Simulation summary

HSE06 gives the oxygen self-interstitial (O_i) in baddeleyite (ZrO2) (charge -1, spin 1/2, about C1 symmetry, nucleus: Zr with 8 O at 2.06 to 2.37 Å, 2.36 Å from the atom with the most spin) (remark: this charge is never the stable one; the isotropic part is numerically unsure by about 3 MHz; the isotropic part lacks core polarization) a smallest-magnitude principal value of the ⁹¹Zr hyperfine tensor of 3.38 MHz, an A(⁹¹Zr) principal value (middle in magnitude) of 4.56 MHz and a largest-magnitude principal value of the ⁹¹Zr hyperfine tensor of 4.85 MHz.